1. a-SiO2 slab with a trimethylsilyloxy surface density of 2.1/nm² and a surface OH density of 2.1/nm², etch step (*O)3Si(OSi(CH3)3) + HF(g) + HF(g) → (*O)3SiF + HF(g) + Si(CH3)3(OH)(g) (HF replacing OSi(CH3)3, with a second HF as the proton's relay), four-coordinate Si site, Si-O = 1.59/1.61/1.65/1.65 Å in the initial state, 1.59 Å bond dissociates, 1.45 nm² periodic cell: transition-state theory on rev-vdW-DF2//r2SCAN+rVV10 (remark: r2SCAN+rVV10 missed its lab check on barriers; one patch of a glass that a learned potential made; one site of one small amorphous model; the products lie above the transition state) log10(k/s⁻¹) for barrier crossing from the adsorbed state at 25 °C -0.7, log10(k/s⁻¹) for barrier crossing from the adsorbed state at 250 °C 4.6, log10(k/s⁻¹) for barrier crossing from the adsorbed state at 600 °C 7.3
2. aqueous first transition state for cleaving the Si-O bond of Si(OSiH3)(OH)2-OSiH3 (a SiO2 cluster) by acid hydrolysis involving H3O⁺, 4 further explicit waters, etchant at 1 mol/L, associative path; at this point: Si-O forms: ωB97M-V/SMD//B3LYP-D4 Si(central)–O(leaving) Wiberg index 0.68, intrinsic atomic orbital (IAO) charge on the Si center 1.90 e, IAO charge on the leaving O -1.00 e, Si-O Wiberg bond order (forming bond) 0.23
3. gaseous SnCl3(OAc), name: (acetato)trichlorotin: G0W0@ωB97X-D3(BJ)//ωB97X-D3(BJ) (remark: not checked against measurements) negative of the energy of occupied level 8 relative to vacuum, counted from the highest, degenerate levels grouped 13.8 eV, negative of the energy of occupied level 9 relative to vacuum, counted from the highest, degenerate levels grouped 13.8 eV, negative of the energy of occupied level 10 relative to vacuum, counted from the highest, degenerate levels grouped 15.1 eV, negative of the energy of occupied level 11 relative to vacuum, counted from the highest, degenerate levels grouped 15.6 eV, negative of the energy of occupied level 12 relative to vacuum, counted from the highest, degenerate levels grouped 16.6 eV, negative of the energy of occupied level 13 relative to vacuum, counted from the highest, degenerate levels grouped 17.2 eV
4. gas-phase abstraction Ru(EtCp)(dmpd) + F → Ru(cyclo[C(CHCH3)CHCHCHCH])(dmpd) + HF, dmpd: 2,4-dimethylpentadienyl: transition-state theory with Eckart tunneling on ωB97M-V//ωB97X-D3(BJ) (remark: not checked against measurements; in ωB97M-V at 300 °C it's limited by collisions, so only an upper bound; overstated, as the saddle lies below the reactants) log10(k_∞/k_coll) at 100 °C 0.0, log10(k_∞/k_coll) at 200 °C 0.0, log10(k_∞/k_coll) at 300 °C 0.0, log10(k_∞/k_coll) at 400 °C 0.0
5. CH3C(O)CHC(CH2)O* → CH3CCHC(CH2)O* + O* step on a θ-CuAl2(101) slab with mixed Al/Cu termination: harmonic transition-state theory on optB88-vdW//rev-vdW-DF2 (remark: the same calculation in rev-vdW-DF2 missed its lab check on barriers) base-10 logarithm of the forward reaction rate constant in s⁻¹ at 200 °C 7.6, base-10 logarithm of the forward reaction rate constant in s⁻¹ at 300 °C 8.5, base-10 logarithm of the forward reaction rate constant in s⁻¹ at 400 °C 9.1, log10 of the reverse rate constant in s⁻¹ at 300 °C, per site at unit coverages -0.8
6. hydroxylated rutile-SnO2(110) carrying 4.7 terminal OH nm⁻² and 4.7 bridging OH nm⁻², reaction O-H* + O-Sn(OH)3* → (O)2Sn(OH)2* + H2O (condensation; following O-H* + SnCl4 → O-SnCl3* + HCl and then O-SnCl3* + H2O → O-SnCl2(OH)* + HCl and then O-SnCl2(OH)* + H2O → O-SnCl(OH)2* + HCl and then O-SnCl(OH)2* + H2O → O-Sn(OH)3* + HCl; the grafted Sn is bonded to one O and one OH of the surface), 1.29 nm² supercell: r2SCAN+rVV10 (remark: not checked against measurements; sensitive to the slab's thickness) ΔE‡ 0.08 eV, E_a,overall incl. desorption (largest energy increase from any state to a later one) 1.36 eV
7. tetragonal dititanium nitride (Ti2N) (#136), Sb incorporated on the Ti sublattice (Sb_{Ti}), rich limits from the elemental reference phases or the onset of spontaneous vacancy formation, neglecting secondary compound phases: r2SCAN (remark: not checked against measurements; may not be converged with the cell's size) dissolution energy of Sb from bulk Sb (Ti-rich) 4.56 eV, dissolution energy of Sb from bulk Sb (N-rich) 2.36 eV
8. tetragonal niobium trialuminide (NbAl3) (#139), Sb incorporated on the Nb sublattice (Sb_{Nb}): optB86b-vdW on r2SCAN geometries (remark: not checked against measurements) solution energy of Sb relative to bulk Sb and bulk Nb 4.89 eV
9. Ir(C2H4)2Cp adsorbed on Ir(211): r2SCAN+rVV10//rev-vdW-DF2 (remark: the same calculation in rev-vdW-DF2 missed its lab check on binding energies; an adsorbate's ring lies on the surface, and has nearly left its metal; some starts fell apart, so it may be short-lived) Gibbs adsorption energy within the harmonic approximation at 200 °C and 10 Pa -4.30 eV, Gibbs adsorption energy within the harmonic approximation at 300 °C and 10 Pa -4.00 eV, Gibbs adsorption energy within the harmonic approximation at 400 °C and 10 Pa -3.70 eV
10. clean (10-10) surface of GaN, reaction SiH4(g) → SiH3* + H* (dissociative adsorption; SiH3 goes to the N atom and H to the Ga atom) at two top atoms that face each other across a trough (bare Ga and bare N), 1.32 nm² supercell: r2SCAN+rVV10 (remark: not checked against measurements) E_ads before reaction (negative = bound) -0.49 eV, energy of reaction, from isolated reactants to product -1.86 eV
11. *CH3CCHCCH3 → *CH3CCHCCH2 + *H on the Co/Si-terminated CoSi2(110) facet: optB88-vdW//rev-vdW-DF2 (remark: not checked against measurements) surface reaction energy ΔE, each adsorbate in its own cell 0.39 eV
12. aminated monoclinic HfO2(001), with 3.8 bridging NH2 and 3.8 bridging OH per nm², surface Hf atom (bonded to 5 O, and to F of the adsorbate; 1.4 Å below the adsorbate-free surface's top heavy atom) beside reacted WF6 (split into F5H2NW (with NH2 from the slab, on Hf and O) and F (on Hf)), coverage 0.95 per nm²: PBEsol ΔSCF on r2SCAN+rVV10 geometries (remark: its lab check passed, but had no case like this; the surface is metastable, as it has a lower form; its calibration, in a metal, may not carry over; other products may be lower; less sure for a transition metal in a compound) BE(Hf 4f7/2) relative to E_vac of the surface prior to adsorption (single-line experimental calibration) 20.44 eV
13. wurtzite AlN (P63mc), Zn on Al's site next to interstitial H, charge +1, spin 1/2, about Cs symmetry, nucleus: Zn with 1 H at 1.85 Å, 3 N at 1.89 to 2.04 Å and 2 Al at 2.62 to 2.63 Å, part of the defect, 2.04 Å from the atom with the most spin: HSE06 (remark: the isotropic part lacks core polarization) ⁶⁷Zn principal hyperfine coupling constant (smallest in magnitude) -64.1 MHz, principal component of A(⁶⁷Zn) with the second-largest absolute value -84.5 MHz, largest-magnitude principal value of the ⁶⁷Zn hyperfine tensor -100 MHz
14. atomic fluorine on Nb(110), F areal density 1.6 nm⁻², minimum-energy site: BEEF-vdW on rescaled rev-vdW-DF2 geometries (remark: the same calculation in rev-vdW-DF2 missed its lab check on pure metals) F adsorption energy relative to gas-phase HF − ½ H2, negative when exothermic -2.00 eV
15. hexagonal tantalum disilicide (TaSi2) (#180), C trapped at a vacancy of Ta, C in 4-fold Si coordination: r2SCAN net Bader charge of carbon -2.55 e, V_Bader(C) 14.2 Å^3
16. amorphous InGaZnO_x (In/Ga/Zn molar ratio 3/2/1), O atom (bonded to 3 In and 1 Zn; 3.92 Å from the defect) at interstitial H (charge -1; as H on metal; nearest metals Zn at 1.7 Å, In at 1.8 Å, In at 2.6 Å, In at 3.3 Å and Ga at 3.7 Å): LAK on r2SCAN geometries (remark: such values missed their lab check; a learned potential made the glass; usually not the lowest form at this charge) oxygen-17 quadrupolar coupling C_Q 2.76 MHz
17. isolated h-BN monolayer, one impact of a neutral 50 eV Ar atom, incident at 75° from the normal, on a line that passes 1.75 Å from N at the top and 1.78 Å from B at the top, slab at 0 K, depths below the host's highest atom, negative above it: r2SCAN molecular dynamics (remark: one trajectory, not a mean) increase in potential energy at t = 0.8 fs -0.03 eV, increase in potential energy at t = 5 fs -0.02 eV, increase in potential energy at t = 9.2 fs 0.01 eV, increase in potential energy at t = 13.4 fs 0.08 eV, increase in potential energy at t = 17.6 fs 0.18 eV, increase in potential energy at t = 21.8 fs 0.36 eV
18. the aqueous equilibrium [WO2(C2H3O2)(OH)2(H2O)]⁻ + C2H4O2 ⇌ [WO2(C2H3O2)2(OH)(H2O)]⁻ + H2O, ligand, in any protonation state: acetate: ωB97M-V/SMD//B3LYP-D4 with 12 explicit outer waters (remark: not checked against measurements, and ωB97M-V/SMD's mean absolute error on binding constants is 2.5 log units) log_10 K (25 °C) 0.8, standard-state reaction Gibbs free energy (25 °C) -4.7 kJ mol⁻¹
19. AlI3(ads) → AlI2(ads) + I(ads) on Al-terminated Al3Ta(110), N(CH3)2-precovered at 3.6 nm⁻², supercell area of 1.4 nm²: harmonic transition-state theory on r2SCAN+rVV10//rev-vdW-DF2 (remark: the same calculation in rev-vdW-DF2 missed its lab check on clean surfaces' barriers; the layer rearranges into a higher form than its reference, and a lower one may exist; no saddle, and the path may rise further; may be too fast, as any rise to the separated fragments isn't counted) log10 of the probability of reaction per impinging gas molecule at 300 °C, provided the layer does not block it -0.1
20. adsorbed AlI2 on the Al-terminated ZrAl3(110) slab in the D0₂₃ structure: rev-vdW-DF2 (remark: some starts fell apart, so it may be short-lived) Bader net charge Q_ads -0.70 e, adsorption-induced work function change at a coverage of one adsorbate per 1.47 nm² 0.16 eV, highest-frequency harmonic mode of the adsorbate 315 cm^-1
21. gas-phase ligand exchange Ni(CH2CHCH2)Cp + Ga(CH3)3 → Ni(CH3)Cp + Ga(CH2CHCH2)(CH3)2: ωB97M-V on a saddle from the learned potential OrbMol-v2 (remark: not checked against measurements; DFT didn't confirm this saddle) electronic energy of the transition state for step 1 of 2 on the singlet pathway relative to the separated reactants 32.3 kJ mol⁻¹
22. 4H-SiC (P63mc) doped with 7.6×10²⁰ cm⁻³ Tl (1.56% of the C sublattice), neutral impurity under periodic boundary conditions, hexagonal-layer site surrounded by 4 Si, site-symmetry group 3m, cell held at the undoped r2SCAN lattice, without spin-orbit coupling: r2SCAN (remark: not checked against measurements; another form is close in energy, and other methods may prefer it) doping-induced valence band edge shift (aligned at the host cores) -0.115 eV, valence-band-edge spectral weight after doping 86 %, projection of the VBM state onto Tl 0.6 %, valence band edge spin splitting (minority minus majority) 0.010 eV, conduction-band shift ΔE_c relative to the undoped crystal, aligned at the host cores 0.016 eV, CBM spectral weight 92 %
23. clean Si(100)-p(2×2) with buckled dimers, N atom (in C9H17HfN2; bonded to 2 C and Hf, and to Si of the surface) of the adsorbed product of the step HfCp(NMe2)3 → Hf(C5H5)(NMe2)2* + NMe2*, coverage 0.85 × 10¹⁴ cm⁻²: HSE06 ΔSCF on r2SCAN+rVV10 geometries (remark: not checked against measurements; the product may have lower forms) nitrogen 1s core-electron binding-energy shift relative to N bonded to 2 C and Hf in gaseous HfCp(NMe2)3, averaged over 3 such atoms 1.64 eV
24. Ge(110) covered by 1 ML F (one per top Ge atom), etch step (*Ge)(*GeF)GeF2 + Br(g) → (*Ge)GeBrF2 + *GeF• (Br• breaking the Ge-Ge chain bond; once the site has reacted with 1 F2), 1.36 nm² supercell: HSE06-D3(BJ)//r2SCAN+rVV10 (remark: not checked against measurements; without the halogen atom's spin-orbit coupling) reaction energy referenced to the separated reactants -1.38 eV
25. the reaction HfNBr* → HfBr* + N* on Hf/N-terminated HfN(100): rev-vdW-DF2 (remark: this method missed its lab check) activation energy (E_a) relative to the adsorbed reactant state 3.33 eV
26. amorphous InGaZnO_x (In/Ga/Zn molar ratio 2/1/3), O atom (bonded to 2 In and 1 Ga; 2.95 Å from the defect) at an O vacancy holding one H (charge -1; as H on metal; the missing O was bonded to 2 In, 1 Ga and 1 Zn; nearest metals In at 1.8 Å, In at 2.2 Å, Ga at 2.4 Å, Zn at 2.8 Å and Zn at 3.4 Å): LAK on r2SCAN geometries (remark: such values missed their lab check; a learned potential made the glass; it may ionize in a larger cell; metals trap two of the electrons, and in HSE06 such forms are almost never as stable as charge +1; includes a lasting rearrangement of the glass; the sign means little, as η is near 1) oxygen-17 quadrupolar coupling C_Q 4.45 MHz
27. amorphous indium gallium oxide with an atomic In:Ga ratio of 2:1, O atom (of a hydroxyl; neighbours Ga at 1.93 Å (which has 6 O), In at 2.08 Å (5 O); H at 1.011 Å; 1.01 Å from the defect) at an O vacancy holding two H (charge +2; as one H on metal and a hydroxyl; the missing O was bonded to 2 In and 2 Ga; nearest metals Ga at 1.8 Å, Ga at 1.9 Å, In at 2.7 Å, In at 3.2 Å and Ga at 3.5 Å): HSE06 ΔSCF on r2SCAN geometries (remark: a learned potential made the glass; includes a lasting rearrangement of the glass; without the cell's charged background, about 0.2 eV higher per unit of positive charge) oxygen 1s core-level binding energy minus its mean value in the film without defects 1.32 eV
28. amorphous InGaZnO4 with a low mass density of 5.24 g cm⁻³, H atom (neighbours Zn at 1.72 Å (which has 3 O), In at 1.91 Å (3 O); nearest O at 2.70 and 2.79 Å) at an O vacancy holding one H (charge 0; as H on metal; the missing O was bonded to 1 In, 1 Ga and 1 Zn; nearest metals In at 1.5 Å, Ga at 1.8 Å, Zn at 2.2 Å, Zn at 3.4 Å and Zn at 3.5 Å): r2SCAN (remark: not checked against measurements; a learned potential made the glass; this form is never the stable one in HSE06) ¹H isotropic hyperfine parameter a 352 MHz, smallest-magnitude principal value of the ¹H hyperfine tensor 350 MHz, second-strongest principal hyperfine coupling to the hydrogen-1 nucleus 352 MHz, strongest principal hyperfine coupling to the hydrogen-1 nucleus 355 MHz
29. cubic hafnium carbide (HfC) (#225), Co diffusion via vacancies, at a Hf lattice site with a paired Hf vacancy, rich limits bounded by the pure elements or by spontaneously forming vacancies, no competing compounds included: PBEsol on r2SCAN geometries (remark: the same calculation in r2SCAN missed its lab check; a lower path may be missing; diffusion in real samples may be far faster) E_a for diffusion, equilibrium c_v, Hf-rich 10.49 eV, E_a for diffusion, equilibrium c_v, C-rich 9.27 eV
30. theta-alumina (#12), Ru interstitial defect (Ru_{i}), lowest-energy state along the hop path: HSE06 (remark: not checked against measurements) defect relaxation volume in charge state +1 at E_F = E_VBM 14.7 Å^3, relaxation volume in charge state +1 with the Fermi level at the conduction band minimum 22.0 Å^3
31. bare β-Si3N4(0001), C atom (in C11H22HfN3; bonded to 3 H and N; one of 6 alike) of reacted HfCp(NMe2)3 (split into C11H22HfN3 (on N and Si) and H (on N)), coverage 0.67 per nm²: r2SCAN on r2SCAN+rVV10 geometries (remark: the surface is metastable, as it has a lower form; other products may be lower) ground-state Bader charge of C 0.30 e, Bader charge on C in the core-hole state, including the charge of the hole -0.81 e, extra electrons in the adsorbate's Bader volumes with the core hole relative to the ground state (overestimate of charge transfer) 0.15, range (max − min) of C 1s shifts over like atoms in the initial-state approximation 0.60 eV
32. amorphous In-Ga-Zn oxide (In:Ga:Zn = 5:1:6), O atom (bonded to 2 In, 1 Ga and 1 Zn; 3.94 Å from the defect) at an O vacancy with one H 2.7 Å away (charge -1; as H on metal; the missing O was bonded to 1 In and 3 Zn; the metals nearest to the vacant site are Zn at 1.6 Å, Zn at 1.8 Å, In at 2.0 Å, Zn at 2.2 Å and Zn at 3.1 Å): LAK on r2SCAN geometries (remark: such values missed their lab check; a learned potential made the glass; it may ionize in a larger cell; metals trap two of the electrons, and in HSE06 such forms are almost never as stable as charge +1) oxygen-17 quadrupolar coupling C_Q 3.23 MHz